Task: estimate the r2SCAN meta-GGA result for ZnAu2Mg3Y3 (P-62m).
Answer: R(450 nm) 58 %, R(550 nm) 63 %, R(633 nm) 67 % and R(650 nm) 66 %